Relaxed structures from a DFT study of a regular Si-Si bond near the interface of SiO2 on Si(001) (model 2)

They can include metastable forms and reference structures, such as a clean host or a free molecule. Learned potentials proposed many of the starting structures, and made any amorphous part.

A reaction's end (ClH7O84Si167), relaxed in r2SCAN:
259
Lattice="12.1738 0 0 0 12.1738 0 0.0833 -0.0539 29.9199" pbc="T T T"
H 12.108 8.18 0.051
Si 9.057 6.95 0.2
Si 7.025 10.751 0.533
O 7.838 7.936 0.647
Si 4.1 5.24 0.66
Si 0.927 0.412 0.811
O 8.587 5.577 0.919
O 3.837 6.789 1.047
H 3.517 1.232 1.093
Si 10.053 3.009 1.077
Si 11.149 7.754 1.086
O 2.032 11.42 1.132
Si 4.902 1.759 1.204
Si 0.016 4.096 1.212
Si 10.9 11.646 1.248
Si 7.302 8.84 1.927
O 2.966 9.093 1.875
Si 6.132 0.052 2.202
Si 8.719 4.587 2.218
Si 1.12 2.333 2.294
Si 4.723 3.752 2.364
Si 3.52 7.642 2.403
Si 2.497 10.559 2.443
Si 9.905 1.15 2.469
Si 12.037 6.064 2.457
Si 10.976 9.656 2.454
Si 6.724 4.268 3.527
Si 5.57 7.994 3.491
Si 7.911 0.662 3.624
Si 9.014 9.186 3.608
Si 4.336 11.492 3.604
Si 2.943 3 3.675
Si 1.777 6.669 3.697
Si 10.254 5.452 3.811
Si 0.618 10.218 3.817
Si 11.629 1.808 3.866
Si 6.11 6.122 4.887
Si 3.659 1.156 4.969
Si 7.289 2.474 4.985
Si 2.37 4.83 5.046
Si 9.615 7.345 5.031
Si 4.917 9.705 5.003
Si 8.467 10.992 5.002
Si 0.028 12.099 5.119
Si 10.949 3.648 5.15
Si 1.197 8.423 5.157
Si 5.467 1.823 6.345
Si 4.269 5.474 6.3
Si 1.874 0.553 6.41
Si 9.091 3.027 6.423
Si 7.836 6.7 6.397
Si 11.474 7.881 6.42
Si 3.078 9.084 6.389
Si 6.682 10.351 6.39
Si 10.309 11.538 6.387
Si 0.592 4.259 6.48
Si 6.075 -0.001 7.728
Si 4.856 3.654 7.709
Si 3.653 7.266 7.736
Si 9.719 1.184 7.759
Si 1.221 2.383 7.766
Si 8.478 4.868 7.758
Si 12.112 6.082 7.805
Si 7.257 8.528 7.762
Si 10.899 9.725 7.761
Si 2.457 10.905 7.763
Si 7.903 0.559 9.104
Si 11.559 1.767 9.128
Si 3.036 3.032 9.104
Si 6.666 4.239 9.117
Si 1.798 6.713 9.106
Si 5.44 7.909 9.12
Si 9.085 9.116 9.126
Si 0.575 10.335 9.088
Si 4.271 11.552 9.104
Si 10.294 5.455 9.152
Si 7.27 2.367 10.442
Si 2.396 4.87 10.442
Si 3.637 1.185 10.463
Si 10.922 3.598 10.469
Si 6.071 6.091 10.464
Si 9.696 7.309 10.489
Si 1.163 8.542 10.471
Si 4.856 9.745 10.487
Si 8.514 10.935 10.51
Si 12.162 12.113 10.521
Si 5.463 1.748 11.822
Si 9.092 2.931 11.798
Si 0.567 4.271 11.81
Si 4.233 5.473 11.784
Si 7.882 6.711 11.847
Si 2.976 9.213 11.8
Si 1.833 0.574 11.861
Si 11.507 7.939 11.857
Si 6.69 10.332 11.861
Si 10.345 11.481 11.919
Si 3.564 7.35 13.04
Si 1.221 2.447 13.133
Si 4.859 3.608 13.102
Si 8.444 4.783 13.062
Si 9.714 1.145 13.236
Si 12.045 6.086 13.166
Si 7.329 8.553 13.255
Si 2.425 10.959 13.324
Si 6.033 12.111 13.255
Si 10.944 9.674 13.383
Si 1.757 6.753 14.385
Si 5.362 7.97 14.386
Si 11.594 1.85 14.491
Si 3.076 3.01 14.467
Si 6.663 4.202 14.461
Si 10.179 5.381 14.469
Si 7.868 0.507 14.598
Si 4.27 11.495 14.743
Si 9.112 9.094 14.818
Si 0.609 10.377 14.754
Si 2.518 4.954 15.632
Si 6.032 6.138 15.621
Si 7.389 2.439 15.838
Si 10.95 3.651 15.859
Si 9.083 6.903 15.913
Si 12.171 0.166 16.011
Si 3.676 1.277 15.956
Si 1.428 8.487 15.971
O 7.45 6.817 16.13
H 10.973 7.232 16.112
Si 4.951 9.575 16.091
Si 8.518 10.992 16.17
Si 0.672 4.493 16.973
Si 4.124 6.003 17.019
Si 10.127 0.29 17.228
Si 5.574 1.99 17.195
Si 9.328 2.568 17.204
Si 11.997 7.392 17.206
Si 1.819 0.889 17.349
Si 3.373 8.272 17.296
Si 6.804 9.973 17.534
O 0.36 5.949 17.716
Cl 9.407 5.907 17.763
O 5.311 3.342 18.062
H 2.196 11.918 18.218
O 6.059 0.882 18.274
O 11.303 8.123 18.449
Si 1.482 2.97 18.515
O 9.063 3.14 18.734
Si 4.263 4.395 18.703
O 3.079 8.575 18.891
Si 6.069 11.62 19.005
O 2.903 3.58 19.07
O 10.031 10.238 19.116
Si 7.269 8.451 19.402
Si 10.568 11.732 19.392
O 6.333 7.103 19.462
Si 10.305 8.726 19.551
O 4.588 11.393 19.634
O 8.841 8.051 19.651
O 0.457 2.909 19.772
O 12.137 11.783 19.851
O 4.894 4.957 20.081
O 7.156 11.668 20.211
Si 8.895 3.127 20.343
Si 3.015 8.362 20.498
Si 5.439 6.377 20.625
H 6.836 9.237 20.579
O 9.717 0.088 20.67
O 2.395 0.074 20.827
O 7.9 1.932 20.77
O 1.529 7.9 20.936
O 11.121 8.746 20.932
O 10.339 2.891 21.024
O 8.247 4.47 20.986
O 4.158 7.312 20.978
Si 3.713 11.302 20.985
Si 8.175 0.375 21.093
Si 0.816 -0.019 21.191
Si 11.929 2.772 21.215
O 3.279 9.772 21.225
Si 0.108 7.941 21.713
O 0.239 1.353 21.817
O 11.744 6.423 21.796
O 6.355 6.026 21.919
O 4.622 11.74 22.239
O 0.187 3.906 22.261
Si 7.351 4.799 22.31
O 0.689 11.005 22.291
H 7.994 0.076 22.514
O 6.543 3.465 22.765
Si 12.038 5.326 22.934
O 0.191 8.652 23.175
O 8.264 5.221 23.586
Si 0.082 10.227 23.554
O 1.169 5.826 23.724
Si 4.629 0.026 23.784
O 4.97 1.596 23.78
O 10.733 10.742 23.771
O 10.831 5.312 23.992
Si 6.121 2.665 24.107
O 3.167 11.916 24.417
Si 9.452 4.791 24.605
O 5.74 11.421 24.647
O 9.591 3.178 24.721
O 7.363 1.868 24.794
O 8.23 10.632 24.772
O 6.33 8.889 24.945
O 0.976 10.525 24.878
O 3.25 5.205 25.01
O 5.611 6.359 24.954
Si 9.751 11.095 25.011
O 5.517 3.747 25.134
O 9.686 0.538 25.211
Si 1.668 5.409 25.187
Si 8.86 1.919 25.421
Si 6.75 10.395 25.352
Si 4.754 5.104 25.511
Si 2.405 10.992 25.494
O 0.979 3.982 25.588
Si 6.059 7.609 25.875
O 3.319 9.713 25.881
O 9.223 5.454 26.07
O 1.306 6.616 26.21
O 10.338 10.184 26.209
O 2.916 2.473 26.562
O 7.397 7.25 26.706
O 0.457 1.559 26.806
Si 1.376 2.92 26.756
O 4.874 7.921 26.93
O 2.17 11.77 26.889
O 8.777 2.23 27.004
O 6.695 10.532 26.985
O 4.731 5.185 27.128
H 3.622 2.667 27.188
Si 8.289 6.025 27.263
Si 3.743 9.005 27.284
O 12.036 8.506 27.494
Si 1.11 7.435 27.595
Si 11.144 9.877 27.564
Si 0.912 0.24 27.667
O 7.309 4.821 27.755
O 2.442 8.302 27.935
O 12.021 11.213 27.851
O 5.431 2.929 28.075
O 1.119 3.708 28.129
O 5.519 0.302 28.247
Si 5.774 4.52 28.153
O 4.426 10.067 28.312
Si 5.844 10.874 28.351
O 9.277 0.151 28.48
Si 8.878 1.722 28.519
O 9.158 6.591 28.513
O 0.933 6.289 28.745
O 10.01 9.789 28.745
Si 5.867 1.682 29.03
O 1.271 0.758 29.164
O 7.461 1.832 29.284
Si 1.31 4.787 29.293
O 9.883 2.645 29.385
O 5.496 5.127 29.617
Si 9.391 11.093 29.568
O 2.884 4.699 29.735

A reaction's end (ClH7O84Si167), relaxed in HSE06:
259
Lattice="12.1738 0 0 0 12.1738 0 0.0833 -0.0539 29.9199" pbc="T T T"
H 12.102 8.168 0.064
Si 9.053 6.944 0.225
Si 7.03 10.746 0.547
Si 4.109 5.25 0.692
O 7.84 7.926 0.683
Si 0.938 0.405 0.831
O 8.603 5.571 0.947
Si 10.055 3.009 1.103
O 3.891 6.801 1.084
Si 11.149 7.75 1.105
H 3.528 1.225 1.169
Si 4.915 1.753 1.244
Si 0.015 4.096 1.237
O 2.05 11.428 1.163
Si 10.915 11.638 1.273
O 2.992 9.102 1.897
Si 7.315 8.845 1.952
Si 6.157 0.049 2.223
Si 8.738 4.59 2.249
Si 1.134 2.336 2.301
Si 4.744 3.755 2.384
Si 3.548 7.656 2.428
Si 9.927 1.148 2.489
Si 12.051 6.069 2.475
Si 10.996 9.651 2.476
Si 2.52 10.563 2.465
Si 6.743 4.273 3.544
Si 5.594 8.01 3.517
Si 7.937 0.662 3.64
Si 9.033 9.192 3.625
Si 4.362 11.495 3.62
Si 2.959 3.002 3.682
Si 1.798 6.679 3.705
Si 10.275 5.461 3.83
Si 0.641 10.22 3.831
Si 11.652 1.814 3.876
Si 6.138 6.132 4.896
Si 3.684 1.163 4.973
Si 7.315 2.479 4.991
Si 2.397 4.84 5.045
Si 9.643 7.356 5.045
Si 4.946 9.719 5.023
Si 8.498 10.997 5.019
Si 0.055 12.107 5.124
Si 10.979 3.657 5.156
Si 1.228 8.43 5.17
Si 5.493 1.832 6.343
Si 4.298 5.483 6.296
Si 1.9 0.564 6.409
Si 9.12 3.036 6.419
Si 7.864 6.708 6.401
Si 11.506 7.89 6.428
Si 3.11 9.096 6.4
Si 6.713 10.365 6.404
Si 10.344 11.541 6.397
Si 0.624 4.274 6.479
Si 6.102 0.018 7.73
Si 9.75 1.196 7.747
Si 4.892 3.666 7.7
Si 3.689 7.272 7.734
Si 1.26 2.402 7.756
Si 8.512 4.877 7.753
Si 12.15 6.092 7.807
Si 7.291 8.536 7.761
Si 10.946 9.731 7.773
Si 2.489 10.923 7.765
Si 7.933 0.587 9.09
Si 11.594 1.784 9.099
Si 3.079 3.047 9.093
Si 6.7 4.252 9.106
Si 10.329 5.465 9.142
Si 1.842 6.719 9.105
Si 5.475 7.919 9.114
Si 9.12 9.125 9.116
Si 0.629 10.335 9.102
Si 4.297 11.579 9.106
Si 7.306 2.392 10.438
Si 10.957 3.603 10.445
Si 2.453 4.879 10.435
Si 3.678 1.22 10.468
Si 6.116 6.102 10.452
Si 9.74 7.321 10.474
Si 1.234 8.536 10.49
Si 4.879 9.76 10.463
Si 8.539 10.956 10.473
Si 0.03 12.142 10.487
Si 1.865 0.591 11.841
Si 5.506 1.792 11.832
Si 9.13 2.962 11.788
Si 0.613 4.259 11.765
Si 4.29 5.485 11.783
Si 7.925 6.731 11.829
Si 11.556 7.941 11.839
Si 3.057 9.191 11.836
Si 6.703 10.371 11.809
Si 10.376 11.519 11.849
Si 1.25 2.457 13.122
Si 4.933 3.659 13.129
Si 8.518 4.824 13.064
Si 12.133 6.07 13.114
Si 3.705 7.336 13.104
Si 9.727 1.15 13.194
Si 7.362 8.606 13.18
Si 6.044 12.126 13.228
Si 10.995 9.738 13.29
Si 2.452 10.971 13.289
Si 1.823 6.74 14.341
Si 3.118 3.03 14.44
Si 10.281 5.412 14.447
Si 11.595 1.839 14.451
Si 6.759 4.27 14.494
Si 5.532 7.961 14.471
Si 7.879 0.51 14.558
Si 9.144 9.172 14.656
Si 0.63 10.396 14.694
Si 4.274 11.507 14.709
Si 2.588 4.964 15.621
Si 7.393 2.43 15.803
Si 10.95 3.617 15.829
Si 6.378 6.212 15.776
Si 9.422 7.122 15.81
Si 3.674 1.285 15.921
Si 1.201 8.415 15.876
Si 12.172 0.166 15.973
Si 4.864 9.574 16.063
Si 8.495 10.976 16.113
O 7.893 6.666 16.387
Si 0.655 4.526 16.889
Si 4.237 6.044 16.972
Si 11.542 7.382 17.002
Si 10.124 0.246 17.189
Si 5.563 1.993 17.16
Si 9.305 2.52 17.184
Si 3.217 8.232 17.229
Si 1.794 0.971 17.305
O 0.184 6.021 17.373
Si 6.734 9.981 17.488
O 5.279 3.344 18.014
O 6.04 0.884 18.24
H 2.161 12.041 18.225
O 11.369 8.177 18.401
Si 1.448 3.059 18.493
O 8.926 3.062 18.699
Si 4.263 4.425 18.655
O 2.994 8.517 18.84
O 2.878 3.659 19.024
Si 6.033 11.629 18.976
O 9.969 10.202 19.145
O 8.839 7.939 19.334
Si 7.276 8.431 19.297
Cl 10.442 5.384 19.401
Si 10.528 11.693 19.369
O 6.286 7.134 19.455
Si 10.277 8.669 19.459
O 4.553 11.413 19.608
O 0.476 2.91 19.783
O 12.092 11.753 19.837
O 4.902 4.952 20.043
O 7.106 11.65 20.189
Si 8.844 3.084 20.322
Si 2.965 8.336 20.448
H 11.046 5.849 20.468
H 7.041 9.223 20.523
O 9.668 0.067 20.625
Si 5.409 6.376 20.604
O 2.353 0.037 20.81
O 7.852 1.895 20.787
O 4.098 7.279 20.938
O 1.475 7.913 20.928
O 11.004 8.601 20.894
O 10.295 2.779 20.97
O 8.178 4.393 21.013
Si 3.681 11.284 20.955
Si 8.135 0.339 21.074
Si 11.883 2.737 21.185
O 3.266 9.745 21.155
Si 0.777 12.131 21.168
Si 0.059 7.94 21.698
O 0.217 1.332 21.795
O 11.762 6.39 21.835
O 6.321 6.014 21.9
O 4.57 11.706 22.227
O 0.079 3.873 22.259
Si 7.292 4.774 22.316
O 0.634 10.986 22.273
H 7.972 0.002 22.488
O 6.467 3.466 22.799
Si 12.006 5.274 22.983
O 0.108 8.654 23.15
Si 12.215 10.228 23.548
O 8.223 5.203 23.58
Si 4.604 -0.014 23.77
O 4.95 1.553 23.78
O 1.143 5.761 23.753
O 10.704 10.752 23.793
O 10.784 5.311 24.011
Si 6.069 2.644 24.128
O 3.151 11.885 24.419
Si 9.397 4.79 24.618
O 5.72 11.374 24.616
O 7.322 1.876 24.823
O 9.545 3.182 24.751
O 8.209 10.609 24.797
O 0.962 10.495 24.853
O 5.6 6.326 24.984
O 6.317 8.858 24.967
Si 9.721 11.095 25.032
O 3.219 5.221 25.062
O 9.638 0.536 25.219
O 5.439 3.708 25.156
Si 1.638 5.396 25.232
Si 8.82 1.918 25.445
Si 6.723 10.37 25.359
Si 4.725 5.085 25.543
Si 2.376 10.972 25.491
O 0.957 3.976 25.648
Si 6.031 7.586 25.899
O 3.284 9.7 25.901
O 9.173 5.468 26.073
O 1.254 6.621 26.218
O 10.323 10.196 26.229
O 2.892 2.439 26.573
Si 1.366 2.905 26.8
O 7.355 7.239 26.754
O 0.432 1.56 26.856
O 4.832 7.901 26.931
O 2.128 11.762 26.872
O 8.759 2.213 27.029
O 6.652 10.534 26.985
H 3.611 2.631 27.181
O 4.72 5.163 27.156
Si 8.26 6.019 27.292
Si 3.715 8.992 27.299
O 12.01 8.506 27.513
Si 1.077 7.432 27.61
Si 11.123 9.879 27.584
Si 0.896 0.228 27.688
O 7.293 4.804 27.774
O 2.414 8.291 27.946
O 12.006 11.205 27.875
O 5.415 2.91 28.107
O 1.159 3.694 28.176
Si 5.763 4.498 28.178
O 5.487 0.283 28.285
O 4.412 10.041 28.328
Si 5.823 10.859 28.367
O 9.288 0.159 28.522
Si 8.865 1.719 28.547
O 9.135 6.58 28.537
O 0.908 6.278 28.75
O 9.995 9.793 28.765
Si 5.849 1.662 29.058
O 1.28 0.728 29.181
O 7.442 1.804 29.299
Si 1.306 4.794 29.326
O 9.852 2.657 29.415
O 5.489 5.111 29.636
Si 9.393 11.095 29.599
O 2.869 4.742 29.796

A reaction's end (ClH7O84Si167), relaxed in HSE06:
259
Lattice="12.1738 0 0 0 12.1738 0 0.0833 -0.0539 29.9199" pbc="T T T"
H 12.082 8.155 0.068
Si 9.035 6.939 0.227
Si 7.027 10.744 0.549
Si 4.098 5.242 0.679
O 7.821 7.921 0.682
Si 0.925 0.405 0.832
O 8.58 5.567 0.949
H 3.517 1.224 1.143
Si 10.045 3.005 1.103
O 3.865 6.789 1.081
Si 11.129 7.743 1.11
Si 4.904 1.751 1.231
Si 0.004 4.095 1.234
O 2.032 11.423 1.163
Si 10.903 11.637 1.276
O 2.968 9.091 1.899
Si 7.297 8.84 1.951
Si 6.139 0.046 2.22
Si 8.719 4.582 2.248
Si 1.117 2.333 2.305
Si 4.729 3.749 2.378
Si 3.524 7.644 2.427
Si 9.908 1.144 2.49
Si 12.028 6.061 2.48
Si 10.975 9.646 2.477
Si 2.499 10.555 2.465
Si 6.724 4.264 3.547
Si 5.571 8 3.515
Si 7.914 0.658 3.64
Si 9.012 9.185 3.626
Si 4.342 11.489 3.617
Si 2.944 2.997 3.681
Si 1.775 6.667 3.709
Si 10.252 5.45 3.834
Si 0.619 10.212 3.832
Si 11.632 1.807 3.879
Si 6.112 6.122 4.899
Si 3.662 1.155 4.975
Si 7.29 2.47 4.998
Si 9.614 7.345 5.045
Si 4.919 9.708 5.02
Si 8.469 10.991 5.016
Si 2.37 4.827 5.052
Si 0.03 12.096 5.127
Si 10.951 3.645 5.163
Si 1.198 8.418 5.17
Si 4.27 5.473 6.304
Si 1.877 0.552 6.412
Si 5.468 1.821 6.351
Si 9.093 3.024 6.431
Si 7.836 6.7 6.407
Si 11.474 7.88 6.428
Si 3.079 9.083 6.397
Si 6.685 10.352 6.402
Si 10.312 11.536 6.394
Si 0.595 4.258 6.487
Si 6.076 0 7.732
Si 4.858 3.654 7.71
Si 3.655 7.263 7.738
Si 9.722 1.182 7.763
Si 1.224 2.38 7.767
Si 8.48 4.867 7.761
Si 12.114 6.08 7.808
Si 7.259 8.528 7.768
Si 10.901 9.724 7.765
Si 2.458 10.904 7.765
Si 7.906 0.557 9.102
Si 11.563 1.765 9.126
Si 3.039 3.031 9.101
Si 6.668 4.237 9.115
Si 1.8 6.713 9.105
Si 5.441 7.909 9.119
Si 9.086 9.116 9.126
Si 0.577 10.336 9.086
Si 4.272 11.552 9.103
Si 10.296 5.454 9.151
Si 7.272 2.364 10.435
Si 2.399 4.87 10.434
Si 3.639 1.185 10.457
Si 10.925 3.596 10.461
Si 6.075 6.091 10.457
Si 9.698 7.309 10.485
Si 1.166 8.543 10.466
Si 4.859 9.745 10.482
Si 8.517 10.935 10.507
Si 12.164 12.112 10.517
Si 5.466 1.744 11.812
Si 9.095 2.926 11.786
Si 0.569 4.272 11.797
Si 4.237 5.472 11.771
Si 7.884 6.711 11.839
Si 11.51 7.941 11.848
Si 2.978 9.216 11.791
Si 1.835 0.574 11.851
Si 6.693 10.331 11.853
Si 10.349 11.479 11.913
Si 8.447 4.777 13.043
Si 3.57 7.351 13.022
Si 1.22 2.448 13.117
Si 4.862 3.606 13.082
Si 12.048 6.086 13.149
Si 9.717 1.144 13.224
Si 7.333 8.554 13.244
Si 6.034 12.109 13.245
Si 2.428 10.961 13.311
Si 10.949 9.675 13.375
Si 3.076 3.012 14.441
Si 6.667 4.194 14.438
Si 10.181 5.381 14.444
Si 1.762 6.759 14.361
Si 5.365 7.973 14.368
Si 11.594 1.856 14.475
Si 7.872 0.503 14.582
Si 0.616 10.383 14.739
Si 4.27 11.494 14.73
Si 9.115 9.095 14.806
Si 2.518 4.956 15.601
Si 6.03 6.134 15.586
Si 7.391 2.432 15.818
Si 10.951 3.658 15.842
Si 3.672 1.284 15.931
Si 9.07 6.9 15.873
Si 1.443 8.491 15.944
Si 12.175 0.176 15.991
H 11.016 7.21 16.034
O 7.446 6.802 16.106
Si 4.956 9.574 16.075
Si 8.52 10.995 16.155
Si 0.677 4.502 16.948
Si 4.126 6.005 16.977
Si 10.131 0.296 17.203
Si 5.568 1.993 17.167
Si 9.328 2.573 17.18
Si 12.004 7.389 17.152
Si 1.817 0.912 17.33
Si 3.379 8.266 17.273
Si 6.803 9.985 17.519
Cl 9.442 5.923 17.708
O 0.372 5.958 17.684
O 5.324 3.358 18.015
H 2.197 11.948 18.203
O 6.02 0.883 18.254
O 11.304 8.139 18.377
Si 1.498 2.995 18.496
O 9.054 3.152 18.706
Si 4.283 4.408 18.664
O 3.08 8.54 18.871
O 2.926 3.593 19.029
Si 6.058 11.629 18.991
O 10.063 10.242 19.088
Si 7.29 8.47 19.385
Si 10.578 11.739 19.367
O 6.346 7.133 19.465
Si 10.326 8.724 19.502
O 8.861 8.058 19.598
O 4.591 11.384 19.638
O 0.499 2.96 19.771
O 12.142 11.813 19.831
O 4.917 4.972 20.036
O 7.152 11.687 20.185
Si 8.91 3.131 20.316
Si 3.019 8.34 20.479
O 9.716 0.081 20.638
Si 5.455 6.381 20.608
H 6.894 9.267 20.566
O 7.921 1.936 20.749
O 2.397 0.059 20.82
O 1.541 7.871 20.929
O 11.144 8.718 20.877
O 10.363 2.888 20.967
O 8.27 4.463 20.986
O 4.169 7.304 20.967
Si 3.709 11.285 20.981
Si 8.182 0.379 21.067
Si 0.817 -0.003 21.175
Si 11.947 2.796 21.195
O 3.27 9.755 21.196
Si 0.116 7.934 21.694
O 0.264 1.379 21.791
O 11.742 6.426 21.814
O 6.366 6.009 21.898
O 4.604 11.705 22.248
O 0.162 3.914 22.27
Si 7.362 4.789 22.301
O 0.655 11.033 22.279
H 8.002 0.073 22.486
O 6.554 3.457 22.755
Si 12.023 5.33 22.952
O 0.189 8.672 23.141
Si 0.078 10.239 23.541
O 8.263 5.21 23.584
O 1.152 5.817 23.747
Si 4.637 0.01 23.784
O 4.993 1.575 23.755
O 10.73 10.739 23.789
O 10.817 5.318 24.008
Si 6.119 2.662 24.094
O 3.185 11.921 24.44
Si 9.44 4.796 24.621
O 5.75 11.405 24.64
O 7.359 1.89 24.808
O 9.586 3.187 24.755
O 8.232 10.618 24.796
O 0.989 10.528 24.851
O 3.231 5.219 25.032
O 5.6 6.355 24.96
O 6.331 8.879 24.966
Si 9.748 11.095 25.025
O 5.48 3.741 25.099
O 9.67 0.539 25.209
Si 1.65 5.412 25.211
Si 8.854 1.922 25.438
Si 6.749 10.385 25.366
Si 4.74 5.098 25.508
Si 2.4 10.997 25.497
O 0.97 3.988 25.625
Si 6.042 7.599 25.887
O 3.303 9.72 25.902
O 9.198 5.466 26.079
O 1.282 6.62 26.226
O 10.341 10.199 26.228
O 2.897 2.463 26.58
O 7.367 7.236 26.734
O 0.443 1.569 26.847
Si 1.366 2.922 26.786
O 4.848 7.911 26.926
O 2.144 11.777 26.885
O 8.776 2.209 27.023
O 6.679 10.536 26.994
O 4.734 5.162 27.123
H 3.612 2.659 27.191
Si 8.268 6.018 27.284
Si 3.73 9.001 27.295
O 12.028 8.513 27.516
Si 1.095 7.438 27.61
Si 11.138 9.884 27.584
Si 0.903 0.241 27.688
O 7.297 4.805 27.767
O 2.43 8.299 27.945
O 12.016 11.214 27.875
O 5.415 2.915 28.095
O 1.132 3.711 28.16
Si 5.763 4.504 28.16
O 5.498 0.286 28.277
O 4.428 10.046 28.328
Si 5.837 10.864 28.367
O 9.281 0.155 28.521
Si 8.868 1.718 28.542
O 9.128 6.581 28.54
O 0.919 6.292 28.758
O 10.006 9.795 28.762
Si 5.851 1.668 29.048
O 1.271 0.742 29.186
O 7.443 1.816 29.291
Si 1.298 4.797 29.319
O 9.855 2.65 29.415
O 5.474 5.117 29.617
Si 9.393 11.091 29.597
O 2.861 4.723 29.785
